Calculated properties

According to HSE06 hybrid DFT, FeB2O4 in C2/c, monoclinic (remark: not the ground state; doubtful: the run may have ended in a false, metastable or unconverged electronic or spin state) has a lowest optical phonon at the zone centre (negative if imaginary) of -844.1 cm⁻¹.